Computed values

At the rev-vdW-DF2 level, single H atom on CoAl(110) (Al/Co termination) with 13.2 preadsorbed Al per nm² (0.91 nm² surface supercell) (remark: this method missed its lab check on clean surfaces; the surface itself rearranges) shows a formation energy (against H2(g)) of -0.42 eV and a change in adsorption energy from the clean surface (positive if weaker) of 0.32 eV. According to HSE06 hybrid DFT, Hf-site In near the a-HfO2/a-In2O3 interface (5.4 Å into amorphous HfO2 from interface 1, site bonded to 7 O, E_F at the VBM of amorphous In2O3, vs tetragonal In and hcp Hf) (remark: one site in one model; a hybrid's energy for a metal is a doubtful reference; not checked against measurements) has a formation energy (charge 0) of 8.09 eV and a formation energy (charge -1) of 8.82 eV. At the RPBE//rev-vdW-DF2 level, CH2CH adsorbed on Al-terminated D023-ZrAl3(110) (remark: the same calculation in rev-vdW-DF2 missed its lab check) shows a formation energy (against CH4(g) and H2(g)) of 2.40 eV. At the HSE06 hybrid DFT level, interstitial fluorine in amorphous indium gallium zinc oxide (In:Ga:Zn = 4:1:1) (site where it relaxes to a fluoride ion in the -1 charge state, d(F–In) = 2.08, 2.16, 2.27 Å, E_F = E_C, μ_F = ½E(F2)) (remark: a learned potential made the glass; not checked against measurements; one site in one model) shows a formation energy (charge -1) of -2.84 eV. At the HISS level, In on Al's site near the interface of amorphous Al2O3 on amorphous InGa3Zn2O8 (0.0 Å into the amorphous InGa3Zn2O8 from interface 2, at a site bonded to 4 O, Fermi level at the VBM of amorphous InGa3Zn2O8, against tetragonal In and fcc Al) (remark: one site in one model; not converged with the cell's size; a hybrid's energy for a metal is a doubtful reference; not checked against measurements) shows a formation energy (charge +2) of 1.22 eV. According to optB88-vdW//rev-vdW-DF2, the CH3CHCHCH2/Rh(100) adsorption system (remark: the same calculation in rev-vdW-DF2 missed its lab check) has a formation energy (against CH4(g) and H2(g)) of 1.95 eV. According to r2SCAN meta-GGA, silicon substituted for carbon near the interface of SiO2 with the (1-100) face of 4H-SiC (0.7 Å into the 4H-SiC from interface 1, at a site bonded to 4 Si, Fermi level at the VBM of 4H-SiC, against Si and graphite) (remark: one site in one model; includes a wider rearrangement of the stack; a charge may be bound only by the small cell; not checked against measurements) has a formation energy (charge 0) of 3.60 eV. At the r2SCAN meta-GGA level, interstitial oxygen near the interface between HfSiO4 and Si(001) (0.5 Å into the Si from interface 2, the lower (001) face of Si against HfSiO4, bonded to 2 Si at charge 0, Fermi level at the VBM of Si, against O2 molecules) (remark: one site in one model; not checked against measurements) shows a formation energy (charge 0) of -4.39 eV. According to optB88-vdW//rev-vdW-DF2, the SiHI2 adsorbate on the Si termination of Mo3Si(110) with an existing N(CH3)2 adlayer (3.7 N(CH3)2 nm⁻²) (1.35 nm² surface supercell) (remark: the same calculation in rev-vdW-DF2 missed its lab check on clean surfaces; the layer rearranges into a higher form than its reference, and a lower one may exist; the search may have missed a lower arrangement of the layer) has a formation energy (against HI(g), SiH4(g) and H2(g)) of -2.64 eV. At the RPBE//rev-vdW-DF2 level, Ni(CH3CH(CH2)CH3)Cl adsorbed on Al-terminated Ni2Al3(10-11) (remark: the same calculation in rev-vdW-DF2 missed its lab check) shows a formation energy (against Ni(s), CH4(g), HCl(g) and H2(g)) of 1.02 eV. At the rev-vdW-DF2 level, cyclo[C(CH2CH3)CH2CH2CH2CH2] adsorbed on Al-terminated NiAl(100) (remark: this method missed its lab check) shows a formation energy (against CH4(g) and H2(g)) of 4.23 eV. According to rev-vdW-DF2, atomic H on NiSi2(111), Si termination, precovered by 5.2 H per nm² (1.15 nm² surface supercell) (remark: this method missed its lab check on clean surfaces) has a formation energy (against H2(g)) of -0.23 eV and a change in adsorption energy from the clean surface (positive if weaker) of 0.05 eV. At the HSE06 hybrid DFT level, interstitial oxygen near the interface between Si2N2O and Si(001) (d = 0.6 Å into Si, interface 2, q = 0: bonded to 2 Si, q = -2: bonded to 2 Si, E_F at VBM of Si, referenced to O2 molecules) (remark: one site in one model; the defect moves or rebonds away from this site; not checked against measurements) shows a formation energy (charge 0) of -3.77 eV and a formation energy (charge -1) of 0.40 eV. At the r2SCAN meta-GGA level, missing O atom near the interface of amorphous La2O3 with amorphous SiO2 (4.9 Å from interface 1 on the amorphous La2O3 side, bonded to 4 La atoms, E_F at the valence-band top of amorphous La2O3, relative to molecular O2) (remark: one site in one model; includes a wider rearrangement of the stack; not converged with the cell's size; a lower structure may be missing; not checked against measurements) shows a formation energy (charge +2) of -0.72 eV. At the HISS level, an O vacancy in the near-interface region of amorphous Al2O3 on a single WSe2 layer (in a-Al2O3, 2.5 Å from interface 2, site bonded to 3 Al, E_F at the monolayer WSe2 VBM, referenced to molecular O2) (remark: one site in one model; not converged with the cell's size; a lower structure may be missing; not checked against measurements) shows a formation energy (charge +2) of 5.30 eV. At the r2SCAN+rVV10//rev-vdW-DF2 level, Ru(CH3NC(CH3)NCH2)(Me-amd)(CO)2 adsorbed on Ru(0001) precovered with 12.6 Si per nm² (1.59 nm² cell, Me-amd: N,N'-dimethylacetamidinate) (remark: the same calculation in rev-vdW-DF2 missed its lab check on clean surfaces; the surface itself rearranges; the layer rearranges into a higher form than its reference, and a lower one may exist; an adsorbed state may be short-lived; the layer has a lower arrangement that the search missed; the search may have missed a lower arrangement of the layer) shows a formation energy (against Ru(s), CH4(g), NH3(g), H2O(g) and H2(g)) of 11.43 eV. At the HSE06 hybrid DFT level, a-InGaZnO4 with interstitial O (relative to (1/2)O2 with E_F at the CB minimum, site whose relaxed q = 0 state is a peroxy group, bonds in Å: first O to Ga 1.88 and Zn 2.07, second O to Zn 2.00 and 2.22) (remark: a learned potential made the glass; not checked against measurements, and a related check on crystals missed; a single hole may be bound too weakly; one site in one model; includes a lasting rearrangement of the glass; a lower form of another sort isn't counted) shows a formation energy (charge -1) of 0.31 eV. According to r2SCAN+rVV10//rev-vdW-DF2, SiH2CH3_ad on the Si termination of tetragonal MoSi2(112) already bearing Br adatoms at an areal density of 6.5 nm⁻² (1.24 nm² surface supercell) (remark: the same calculation in rev-vdW-DF2 missed its lab check on clean surfaces; the surface itself rearranges; the layer rearranges into a higher form than its reference, and a lower one may exist; the layer has a lower arrangement that the search missed) has a formation energy (against CH4(g), SiH4(g) and H2(g)) of 0.07 eV and a change in adsorption energy from the clean surface (positive if weaker) of 0.74 eV. According to RPBE//rev-vdW-DF2, SiH3SiH2SiH2/Si-covered δ-Ni2Si(100) (b < a < c, Ni-terminated, 13.4 Si/nm²) (1.05 nm² surface supercell) (remark: the same calculation in rev-vdW-DF2 missed its lab check on clean surfaces; the surface itself rearranges) has a formation energy (against SiH4(g) and H2(g)) of -0.22 eV. At the HSE06 hybrid DFT level, H_i near Al2O3/In-terminated InP(001) (1.7 Å into the InP from interface 2, the lower cation-terminated (001) face of InP against Al2O3, bonded to 1 P at charge +1, bonded to 1 P at charge -1, Fermi level at the VBM of InP, against H2 molecules) (remark: one site in one model; not checked against measurements) shows a formation energy (charge +1) of -0.65 eV and a formation energy (charge 0) of 0.87 eV. At the HISS level, O_i in a-In-Ga-O (In:Ga = 1:5) (site where the defect resides as a peroxide in charge state 0, first O coordinated by Ga (2.00, 2.02 Å), second O by Ga (1.86 Å) and In (2.52 Å), Fermi level at the conduction band minimum, relative to ½O2) (remark: a learned potential made the glass; not checked against measurements, and a related check on crystals missed; a single hole may be bound too weakly; one site in one model; includes a lasting rearrangement of the glass) shows a formation energy (charge -1) of -0.01 eV. According to HSE06 hybrid DFT, a Si vacancy near the interface of nitrided SiO2 on Si0.75Ge0.25(110) strained to Si (2.7 Å from interface 1 toward the Si0.75Ge0.25 interior, site neighbours 2 Ge + 2 Si, Fermi level at the valence-band edge of Si0.75Ge0.25, relative to elemental Si) (remark: one site in one model; a nearby site is lower; a lower state of another sort isn't counted; the defect moves or rebonds away from this site; includes a wider rearrangement of the stack; its rebonding leaves an atom further out short of a bond; not checked against measurements) has a formation energy (charge 0) of 2.96 eV. At the optB88-vdW//rev-vdW-DF2 level, SiH3SiH2 adsorbed on Ir(211) precovered with 12.8 F per nm² (1.09 nm² cell) (remark: the same calculation in rev-vdW-DF2 missed its lab check on clean surfaces; the layer rearranges into a higher form than its reference, and a lower one may exist; an adsorbate has partly split; an adsorbed state may be short-lived) shows a formation energy (against SiH4(g) and H2(g)) of -1.46 eV. According to HSE06 hybrid DFT, interstitial N near the interface of amorphous SiO2 on amorphous InGaZnO4 (1.8 Å into the amorphous InGaZnO4 from interface 2, bonded to 1 Ga + 2 O at charge +3, bonded to 1 In + 1 O + 1 Si + 1 Zn at charge -1, Fermi level at the VBM of amorphous InGaZnO4, against N2 molecules) (remark: one site in one model; includes a wider rearrangement of the stack; its depth differs with its charge; not checked against measurements) has a formation energy (charge -1) of 6.42 eV.